Calculated properties

Compound & Space group & System & Functional & Remark & Result \\
\hline
tetragonal TaMoN & P4/nmm, #129 & Ni$_{Mo}$ center, 1 in 8 & DFT-LDA & - & average DOS within approximately ±0.4 eV of the Fermi level 0.434 states/eV per atom \\
BaAg4Zn & P-6m2 & - & GGA-PBEsol & - & average DOS within approximately ±0.4 eV of the Fermi level 0.424 states/eV per atom; G$_{Hill}$ 24.88 GPa; Hill Young's modulus E$_{H}$ 66.70 GPa; c$_{11}$ 98.66 GPa; c$_{12}$ 47.95 GPa; c$_{13}$ 54.99 GPa \\
monoclinic MnAu$_{3}$Al$_{2}$ & C2/m, #12 & Re$_{Mn}$ center, 1 in 6 & BLYP & not the ground state & average DOS within approximately ±0.4 eV of the Fermi level 0.377 states/eV per atom; near-E$_{F}$ spin polarization -10.25 %; total magnetization of the cell 19.72 Bohr magnetons; max. atomic spin moment m$_{s}$ 3.896 Bohr magnetons \\
monoclinic PdAu$_{3}$In & C2/c, #15 & - & r2SCAN+SOC & - & average DOS within approximately ±0.4 eV of the Fermi level 0.289 states/eV per atom \\
CoNi2Cu & P4/mmm & neutral Co vacancy, 32-atom cell & GGA-PBEsol & - & average DOS within approximately ±0.4 eV of the Fermi level 1.057 states/eV per atom; near-E$_{F}$ spin polarization -54.17 %; total magnetization of the cell 20.33 Bohr magnetons; max. atomic spin moment m$_{s}$ 1.754 Bohr magnetons \\
cubic LaY$_{3}$Po$_{4}$ & Pm$\bar{3}$m, #221 & - & r²SCAN & - & average DOS within approximately ±0.4 eV of the Fermi level 0.680 states/eV per atom; highest zone-center phonon frequency of the computed cell 151.1 cm⁻¹ \\
orthorhombic BaRh$_{3}$Ge$_{2}$ & Imma, #74 & - & optPBE-vdW & - & average DOS within approximately ±0.4 eV of the Fermi level 0.413 states/eV per atom \\
tetragonal VPt$_{6}$Pd & P4/mmm, #123 & neutral Va$_{Pt}$ center (next to 2 Pd, 8 Pt and 2 V), 32-atom cell & GGA-PBEsol & - & average DOS within approximately ±0.4 eV of the Fermi level 1.015 states/eV per atom \\
TaPd & P4/nmm & Bi substituting for Ta, 1 in 16 & r²SCAN & - & average DOS within approximately ±0.4 eV of the Fermi level 0.499 states/eV per atom \\
Zr4NO & I41md & - & WC & - & average DOS within approximately ±0.4 eV of the Fermi level 0.490 states/eV per atom \\
gamma′-Co$_{4}$N & - & Sn$_{Co}$ center (12-fold site), 1 in 32 & MVS & - & average DOS within approximately ±0.4 eV of the Fermi level 0.940 states/eV per atom; near-E$_{F}$ spin polarization -84.49 %; total magnetization of the cell 52.81 Bohr magnetons; max. atomic spin moment m$_{s}$ 2.042 Bohr magnetons \\
tetragonal Hf$_{2}$CoNi & P4/mmm, #123 & - & r²SCAN & - & average DOS within approximately ±0.4 eV of the Fermi level 0.938 states/eV per atom \\
tetragonal TiNb$_{2}$Ga$_{2}$ & P4/mbm, #127 & Ta$_{Ti}$ center, 1 in 6 & HSE & - & average DOS within approximately ±0.4 eV of the Fermi level 0.512 states/eV per atom \\
L12 TaRh3 & Pm-3m & Ru substituting for Ta, 1 in 8 & HSE & - & average DOS within approximately ±0.4 eV of the Fermi level 0.538 states/eV per atom \\
monoclinic LaZn$_{5}$Ga$_{7}$ & C2, #5 & neutral La$_{Ga}$ center (next to 7 Ga, 1 La and 6 Zn), 26-atom cell & r2SCAN+SOC & - & average DOS within approximately ±0.4 eV of the Fermi level 0.362 states/eV per atom \\
hexagonal CaZnSi & P6$_{3}$/mmc, #194 & neutral Vac$_{Zn}$ center, 54-atom cell & GGA-PBEsol & - & average DOS within approximately ±0.4 eV of the Fermi level 0.235 states/eV per atom \\
orthorhombic Ni$_{3}$Ag$_{3}$Au$_{2}$In$_{16}$ & I222, #23 & - & GGA-PBEsol & - & average DOS within approximately ±0.4 eV of the Fermi level 0.414 states/eV per atom; enthalpy of mixing ΔH$_{mix}$ from the Ibam end members Ag$_{3}$AuIn$_{8}$ and Ni$_{3}$AuIn$_{8}$ 20.71 meV atom⁻¹ \\
Ba2ScZrO6 & Fm-3m & neutral Ba interstitial, 30-atom cell & SOGGA & - & average DOS within approximately ±0.4 eV of the Fermi level 0.580 states/eV per atom \\
rhombohedral Zr$_{2}$PdAl$_{3}$ & R$\bar{3}$m, #166 & - & r2SCAN+SOC & - & average DOS within approximately ±0.4 eV of the Fermi level 0.799 states/eV per atom \\
monoclinic Sn$_{4}$S$_{4}$Se$_{3}$Te & Pm, #6 & neutral Vac$_{S}$ center (site 3 of 4), 24-atom cell & rVV10 & - & average DOS within approximately ±0.4 eV of the Fermi level 0.225 states/eV per atom \\
rhombohedral In$_{7}$AsSb$_{6}$ & R3m, #160 & neutral Vac$_{Sb}$ center (site 4 of 6), 42-atom cell & GGA-PBEsol & - & average DOS within approximately ±0.4 eV of the Fermi level 0.188 states/eV per atom \\
orthorhombic Ge$_{3}$C & Imm2, #44 & - & r²SCAN & - & average DOS within approximately ±0.4 eV of the Fermi level 0.085 states/eV per atom; mixing energy relative to Ge and C in the P63/mmc structure 397.7 meV atom⁻¹ \\
trigonal Mg$_{6}$PtGa$_{2}$ & P31m, #157 & Sn$_{Mg}$ center (13-fold site), 1 in 36 & GGA-PBEsol & - & average DOS within approximately ±0.4 eV of the Fermi level 0.361 states/eV per atom \\
Sr2ScPt4Zn3 & P-4m2 & neutral Zn-on-Sc antisite, 40-atom cell & HSE & - & average DOS within approximately ±0.4 eV of the Fermi level 0.309 states/eV per atom \\